Simulation summary

[PBE0-D3(BJ)//ωB97X-D3(BJ)] gas-phase dissociation i-Si4H10 → Si(SiH3)3 + H (remark: not checked against measurements): bond dissociation energy (BDE) at 0 K = 3.39 eV
[ωB97M-V//ωB97X-D3(BJ)] O atom loss from gaseous TaO(NH2) to form Ta(NH2) (remark: not checked against measurements; spin-contaminated): bond dissociation energy (BDE) at 0 K = 7.86 eV